Q: What does DFT (PBE) give for K2PtC2 (P-3m1, no. 164) (applied [11-20]–[1-100] shear of +3.6%) (remark: doubtful)?
A: The hole mass (harmonic mean over directions) is 0.488 m_e.

Q: What does r2SCAN meta-GGA give for cinnabar (HgS) (P3221) (-2% biaxial strain in the (0001) plane)?
A: The hole mass (harmonic mean over directions) is 1.361 m_e.

Task: estimate the LAK result for KScHf2O6 (I-42m, no. 121).
Answer: hole mass (harmonic mean over directions) 1.263 m_e

Q: What does DFT (PBEsol) give for Na2GeO3 (Cmc21)?
A: The hole mass (harmonic mean over directions) is 3.314 m_e.

Q: What does MS2 give for BaSrZr2O6 (P4/mmm, no. 123) (remark: doubtful)?
A: The hole mass (harmonic mean over directions) is 1.268 m_e.

Task: estimate the r2SCAN meta-GGA result for Ca5ZnO6 (P-3m1, no. 164).
Answer: hole mass (harmonic mean over directions) 0.954 m_e

Task: estimate the DFT (PBE) result for SnGeSi2O8 (P1, no. 1) ((001) plane strained biaxially by +1%, remaining dimensions unchanged) (remark: doubtful).
Answer: hole mass (harmonic mean over directions) 2.886 m_e

Task: estimate the DFT (PBE) result for Pb2TiSnO6 (I4mm) (at 6 GPa).
Answer: hole mass (harmonic mean over directions) 0.609 m_e